- AlGaN2 in Pmc2_1: DFT-PBEsol calculated widest gap near the Fermi level 2.843 eV, calculated gap between filled and empty levels 2.843 eV
- WSeTe, neutral Te vacancy defect in a sheet, 36-atom cell: HSE06@PBE calculated widest gap near the Fermi level 1.602 eV, calculated gap between filled and empty levels 1.602 eV
- ZnMgSi2N4 in P2_1, neutral Si-on-N antisite (site 2 of 4), 32-atom cell: DFT-HSE06 calculated widest gap near the Fermi level 2.210 eV, calculated gap between filled and empty levels 0.983 eV, net spin moment of the cell 1 μB, largest spin moment on one atom 0.161 μB
- Cu2InGaO4 in P-3m1: DFT-HSE06 calculated widest gap near the Fermi level 1.986 eV, calculated gap between filled and empty levels 1.986 eV